{"formula": "Ti2CaSrO6", "sg": "Imm2", "xc": "DFT (PBEsol)", "calculated direct gap Eg,dir [eV]": 2.228}
{"formula": "Co6TaTi", "sg": "P4/mmm", "case": "uniaxial strain ∥ [100]: -1%", "xc": "DFT (PBEsol)", "cell volume per atom [Å³/atom]": 11}
{"formula": "AlB7N8", "sg": "Cmm2", "case": "uniaxial strain ∥ [001]: -2%", "xc": "PBE+D3(BJ)", "average electron effective mass [m0]": 0.74}
{"formula": "ZnSn5Se6", "sg": "R3", "xc": "DFT (PBE)", "density [g/cm3]": 4.748, "nearest-neighbor distance averaged over all atoms [Å]": 2.707, "cell parameter a [Å]": 8.607, "c [Å]": 18.53, "mean distance d_avg of the 4 nearest atoms from the Sn site [Å]": 2.936}
{"formula": "AlGaInP3", "sg": "Cm", "xc": "DFT (PBEsol)", "calculated bandgap energy [eV]": 1.4}
{"formula": "Be2C (beryllium carbide)", "sg": "Fm-3m", "xc": "GW (G₀W₀@PBE)", "calculated direct gap Eg,dir [eV]": 5.311}
{"formula": "BaSrZrTiO6", "sg": "Pmm2", "case": "+1.5% biaxial strain in the (001) plane", "xc": "DFT (PBEsol)", "average electron effective mass [m0]": 1.52}
{"formula": "Sn3ZrSe8", "sg": "P-3m1", "xc": "rVV10", "remark": "doubtful: the gap is so narrow that the bands may be inverted", "harmonic average of the effective mass of holes over crystal directions [m0]": 0.453}